r²SCAN+rVV10 gives the reaction N-H* + AlMe3 → N-AlMe2* + CH4 (first ligand exchange) on β-Si3N4(0001) with 6.0 NH2 and 6.0 NH per nm² (1.50 nm² cell) a Bader partial charge of the reacting nitrogen atom at the transition state of -1.89 e, a Bader partial charge of the reacting hydrogen atom at the transition state of 0.34 e, a Bader partial charge of the reacting aluminum atom at the transition state of 2.42 e and a Bader partial charge of the reacting carbon atom at the transition state of -0.56 e.